Calculated properties

Q: What does r2SCAN ΔSCF on r2SCAN+rVV10 geometries give for a surface Ni atom (bonded to 6 Al and 4 Ni, and to C of the adsorbate; level with the adsorbate-free surface's top heavy atom) beside reacted COS (split into CO (on Ni) and S (on Al and Ni)) on clean NiAl(110) surface (adsorbate coverage of 1.08 per nm²) (remark: its lab check passed, but had no case like this; other products may be lower)?
A: The Ni 2p3/2 BE (vs. EF, one-point calibration to experiment) is 853.78 eV, the ΔBE(Ni 2p3/2) vs. the substrate peak is 0.90 eV, the Ni 2p3/2 initial-state shift vs. the substrate line is 0.97 eV and the final-state component of the Ni 2p3/2 CLS (referenced to the substrate line) is -0.07 eV.